Calculated properties

Q: What does hybrid DFT (HSE06) give for Au3Cu (No. 25) (remark: doubtful: it includes the strain energy of another functional's geometry)?
A: The formation energy per atom is -0.01 eV atom⁻¹.
Measurements on Au3Cu (phase not stated) find a formation enthalpy of -0.0417 eV/atom (298 K).

Task: estimate the PET-OMAD-S (machine-learned potential) result for Cs2Na2Mg4SbAs3 (No. 107).
Answer: volume per atom 29.9 Å^3/atom